With HSE06, we obtain for a vacancy on the Si sublattice neighboring O at an interstitial site in 4H-carborundum [P6$_{3}$mc, #186] (remark: v_Si–O_i(-2) can rearrange into a lower defect; v_Si–O_i can rearrange into a lower defect; shallow levels aren't counted) a lower limit of the stable charge-state range of -2 e.
Calculations on the (10-11) surface of Sr3ZnTa2O9 [P-3m1] (ending in half a plane of ZnO2 over SrO) with r2SCAN yield a computed electronic band gap of the surface of 3.18 eV.
Calculations on the (01$\bar{1}$2) surface plane of Sc$_{4}$PdPt$_{2}$ [R$\bar{3}$m, #166] (top layer half a plane of Pd, then 2 Sc) with r2SCAN yield a surface energy of 1.30 J m-2.
With r²SCAN+rVV10, we obtain for the (112) surface plane of tetragonal CsAuI$_{3}$ perovskite (top layer I, then I and Cs$_{2}$Au$_{2}$I$_{2}$, from the bulk band edges) an IP of 5.96 eV.
Calculations on a vacancy on the Sb sublattice in cubic tripotassium antimonide [Fm$\bar{3}$m, #225] with r²SCAN+rVV10 with HSE06 band edges yield an unpaired electron number in the q = +2 state of 1 and an unpaired electron number in the q = +1 state of 0.00.
Calculations on the (11$\bar{2}$0) surface plane of wurtsalt ZnZrN$_{2}$ [P3m1, #156] (top layer ZnZrN$_{2}$, then ZnZrN$_{2}$, from the bulk band edges) with HSE06 yield an IP of 4.61 eV.
With r²SCAN+rVV10, we obtain for the (110) surface plane of Hg$_{2}$CdSeS$_{2}$ [Cmc2$_{1}$, #36] (top layer Hg$_{2}$S$_{2}$, then HgCdSeS, from the bulk band edges) an IP of 5.24 eV.
With r²SCAN+rVV10, we obtain for CrPSe$_{3}$ [P2$_{1}$/m, #11] a volume of 22.4 Å³ per atom.
Calculations on the (10$\bar{1}$0) surface plane of CsV(SO$_{4}$)$_{2}$ [P$\bar{3}$, #147] (top layer O, then SO, from the bulk band edges) with HSE06 yield an IP of 7.76 eV.
Calculations on Ba on the K site in K$_{2}$ZrSi$_{3}$O$_{9}$ [P6$_{3}$/m, #176] with r²SCAN with HSE06 band edges (remark: further charges may be stable) yield a (0/+1) level relative to the valence band maximum of 5.36 eV and a donor ionization energy (0/+1) of 1.32 eV.
With r2SCAN, we obtain for the (01$\bar{1}$2) surface plane of Sr$_{3}$Ag$_{2}$ [R$\bar{3}$, #148] (top layer Sr, then Ag and, on the other side, top layer Ag, then Sr) a surface energy γ̄ (mean of top and bottom surfaces) of 0.53 J m-2 and a mean tensile surface stress averaged over in-plane directions of 0.2 N/m.
With r2SCAN, we obtain for the (101) surface plane of Rh$_{2}$TiAl [I4/mmm, #139] (top layer half a plane of Rh, then Al) a work function of 4.60 eV.